DFT results

1. monoclinic Pd4Au3In2 (space group C2/m, monoclinic): DFT (PBEsol) DOS within ~0.4 eV of EF 0.349 states/eV per atom
2. Ba4Sr5Ir (space group I4/mmm), neutral Sr interstitial, 30-atom cell: vdW-DF-cx DOS within ~0.4 eV of EF 0.923 states/eV per atom
3. orthorhombic Ti2Ir3Pt3 (space group Pmmm, orthorhombic), point defect Ir_Pt⁰ (next to 6 Ir, 2 Pt and 4 Ti), simulation box of 32 atoms: SOGGA DOS within ~0.4 eV of EF 0.468 states/eV per atom
4. tetragonal La2Sc2Ge2N (space group I4/mmm, tetragonal), point defect La_Sc⁰, simulation box of 35 atoms: DFT (r2SCAN) DOS within ~0.4 eV of EF 0.594 states/eV per atom
5. trigonal Zr3TiSeTe7 (space group P3m1, trigonal): HSE12s DOS within ~0.4 eV of EF 0.232 states/eV per atom
6. monoclinic Cu2GeTe3 (space group Cm, monoclinic), point defect Co_Cu, 1 out of 10: DFT (r2SCAN) DOS within ~0.4 eV of EF 0.205 states/eV per atom, spin polarization near the Fermi level -3.42 %, total magnetic moment per cell 2.029 μ_B, largest local magnetic moment (spin contribution) 1.929 μ_B
7. rhombohedral Al8C3N4 (space group R-3m, rhombohedral), point defect Br_N (site 2 of 2), Br doping level: 25%: revTPSS DOS within ~0.4 eV of EF 0.124 states/eV per atom
8. tetragonal Ti2Co2Ni2GaAl (space group P-4m2, tetragonal), point defect V_Ti⁰ (site 2 of 2), simulation box of 32 atoms: r2SCAN+rVV10 DOS within ~0.4 eV of EF 0.349 states/eV per atom, spin polarization near the Fermi level 58.67 %, total magnetic moment per cell 12 μ_B, largest local magnetic moment (spin contribution) 1.365 μ_B